GGA-PBEsol gives chalcopyrite copper gallium telluride ([100] axis strained by +3%, remaining dimensions unchanged) a total energy per atom referenced to zero strain of 5.623 meV/atom and an applied uniaxial stress (σ > 0 for tension) of 2.266 GPa.
r²SCAN predicts that Al₂Se₃S₂ (#8) (+1% strain applied along the [010] axis) has a total energy per atom referenced to zero strain of 0.685 meV/atom and an applied uniaxial stress (σ > 0 for tension) of 0.952 GPa.